{"compound": "Hf4PdAg", "space_group": "Cmmm", "method": "HSE06 hybrid DFT", "formation energy [eV per atom]": -0.33}
{"compound": "cubic IrRh7", "space_group": "Fm-3m", "method": "MS0", "remark": "doubtful: it includes the strain energy of another functional's geometry", "formation energy [eV per atom]": 0.00}
{"compound": "trigonal ordered KSnP0.5Sb0.5", "space_group": "P3m1", "method": "DFT (PBEsol)", "formation energy [eV per atom]": -0.32}
{"compound": "trigonal Co5IrNi3", "space_group": "P31m", "method": "r2SCAN meta-GGA", "formation energy [eV per atom]": 0.01}
{"compound": "CuNiSn", "space_group": "P4/nmm", "method": "DFT (PBEsol)", "formation energy [eV per atom]": -0.12}
{"compound": "cubic Mo2TaZr", "space_group": "Fm-3m", "method": "MACE-MPA-0 (machine-learned potential)", "formation energy [eV per atom]": -0.04}
{"compound": "tetragonal zirconium oxide", "space_group": "P42/nmc", "method": "RPA@r2SCAN", "remark": "doubtful: it includes the strain energy of another functional's geometry", "formation energy [eV per atom]": -3.67, "lab value": "ZrO2 (monoclinic, P21/c): formation enthalpy -259 kcal/mol, or -3.74 eV/atom (298 K)"}
{"compound": "hexagonal PdS2Ta", "space_group": "P-6m2", "method": "OFR2", "formation energy [eV per atom]": -0.84}